r2SCAN run on Na2PdSe2 in Cmcm finished: cell volume per atom = 23.1 Å³/atom
r2SCAN run on Heusler TbPd2In finished: cell volume per atom = 19.3 Å³/atom